DFT results

Within DFT-PBE, Mo2C (Pbcn) (+1% biaxial strain in the (001) plane) (remark: doubtful: it includes the strain energy of another functional's geometry) is found to have a strain-induced change in total energy of -7.777 meV/atom. CdI2-type hafnium(IV) selenide (+0.5% biaxial strain in the (0001) plane) was studied in PET-OMat-S+D3(BJ) (machine-learned potential), where its strain-induced change in total energy equals 0.587 meV/atom and its average in-plane stress (tensile positive) equals 0.741 GPa. PbSiGe$_{2}$ (P3m1) (+0.75% biaxial strain in the (0001) plane) was studied in DFT (r2SCAN) (remark: doubtful: it includes the strain energy of another functional's geometry), where its strain-induced change in total energy equals 3.444 meV/atom. Within PET-MAD-S 1.6 (machine-learned potential), TaNbO$_{5}$ (Pm) (+2% uniaxial strain along [100], other dimensions held) is found to have a strain-induced change in total energy of 4.341 meV/atom and a σ$_{uniaxial}$ (tensile > 0) of 4.758 GPa.